O4SnTi (space group Cmmm); Boltzmann equation in r²SCAN+U; share of the lattice thermal conductivity that is tunnelling between modes at 300 K by the Boltzmann equation in r2SCAN+U: 6.92 %; ratio of the best direction's lattice thermal conductivity to the worst's at 300 K by the Boltzmann equation in r2SCAN+U: 3.87; lattice thermal conductivity in its worst direction at 300 K by the Boltzmann equation in r2SCAN+U: 3.96 W/(m K); mean width of the phonons, as a share of their frequency, at 300 K by the Boltzmann equation in r2SCAN+U: 6.33 %; mean lattice thermal conductivity at 300 K by the Boltzmann equation in r2SCAN+U: 9.18 W/(m K)
Co2RuAl (space group Fm-3m); r2SCAN; largest atomic moment: 1.73 μB; magnetisation: 1.12 T; size of the spin polarisation at Fermi level: 30 %; lead of parallel spins over the best other order: 136 meV per magnetic atom
cubic perovskite NbO3Sr; r2SCAN; width of the clear window above the lowest plasmon: 0.51 eV; width of the hyperbolic range of photon energy: 0.00 eV; chroma C*: 86; lightness L*: 67; redness a*: 47; yellowness b*: 72
O10Sn4Ti (space group P-1); evGW0 from r²SCAN; least direct gap by evGW0: 4.27 eV